Simulation summary

r²SCAN+rVV10 run on perovskite SrTiO3/CaZrO3 (111) superlattice, 3:1 cation layers per repeat, no external stress (remark: not checked against measurements) finished: excess energy over a mechanical mixture of 0.75 perovskite SrTiO3 and 0.25 perovskite CaZrO3 = 108.4 meV per formula unit